DFT results

Na4UO5 [I4/m], +1.5% uniaxial strain along [001]
functional: PBEsol
strain-induced change in total energy: 1.223 meV atom⁻¹
uniaxial stress σ (positive in tension): 1.966 GPa

ordered Cs2Zn0.5Cd0.5SbH [Pm], +0.5% uniaxial strain along [001]
functional: r2SCAN
strain-induced change in total energy: 0.027 meV atom⁻¹
uniaxial stress σ (positive in tension): 0.066 GPa

Ca3SiO [Pnma], -2.25% uniaxial strain along [100], other dimensions held
functional: vdW-DF2
strain-induced change in total energy: 4.033 meV atom⁻¹
uniaxial stress σ (positive in tension): -2.638 GPa

LiH4PCO3 [P21/c], -1.2% uniaxial strain along [010]
functional: rVV10
strain-induced change in total energy: 0.173 meV atom⁻¹
uniaxial stress σ (positive in tension): -0.437 GPa

W (tungsten), -1.5% uniaxial strain along [110]
functional: GFN1-xTB (tight binding)
strain-induced change in total energy: 4.279 meV atom⁻¹
uniaxial stress σ (positive in tension): -5.612 GPa

ZnAl2Se4 [R-3m], +3% biaxial strain in the (0001) plane
functional: MACE-MPA-0+D3(BJ) (machine-learned potential)
strain-induced change in total energy: 14.70 meV atom⁻¹
average in-plane stress (tensile positive): 3.243 GPa

scheelite-type BaWO4 [I41/a], +2% biaxial strain in the (100) plane
functional: PBEsol
strain-induced change in total energy: 2.484 meV atom⁻¹
average in-plane stress (tensile positive): 1.447 GPa

CaSnO3 [R-3], +2.25% shear strain between [0001] and [1-100]
functional: r2SCAN
strain-induced change in total energy: 1.282 meV atom⁻¹
σ_shear: 1.349 GPa

C4H5NO4S [P-1], +4.5% biaxial strain in the (001) plane
functional: r²SCAN+rVV10
strain-induced change in total energy: 2.423 meV atom⁻¹
average in-plane stress (tensile positive): 0.774 GPa

ordered Ba0.75Sr0.25NiO2 [Imm2], +1% uniaxial strain along [001]
functional: r2SCAN
strain-induced change in total energy: 0.552 meV atom⁻¹
uniaxial stress σ (positive in tension): 1.268 GPa

GaSb (gallium antimonide), -2.4% biaxial strain in the (001) plane
functional: PET-OMAD-S (machine-learned potential)
strain-induced change in total energy: 7.657 meV atom⁻¹
average in-plane stress (tensile positive): -1.846 GPa

Ag3TeSe4 [Cmmm], -1% uniaxial strain along [001]
functional: PBEsol
strain-induced change in total energy: 0.347 meV atom⁻¹
uniaxial stress σ (positive in tension): -0.529 GPa

Fe3AlInSi3 [P-1], +2% biaxial strain in the (001) plane, other dimensions held
functional: HSE06
remark: doubtful: two programs disagree under PBEsol
strain-induced change in total energy: 12.64 meV atom⁻¹

In5As3S3 [Pmm2], +1.2% biaxial strain in the (010) plane
functional: PBEsol
strain-induced change in total energy: 1.643 meV atom⁻¹
average in-plane stress (tensile positive): 0.884 GPa

MoN [P63/mmc], +4.5% shear strain between [0001] and [11-20]
functional: MACE-MPA-0 (machine-learned potential)
strain-induced change in total energy: 12.15 meV atom⁻¹
σ_shear: 8.634 GPa

Co2Ag2Ir3 [Cm], -1.6% biaxial strain in the (001) plane
functional: r2SCAN
remark: doubtful
strain-induced change in total energy: 6.218 meV atom⁻¹
average in-plane stress (tensile positive): -4.653 GPa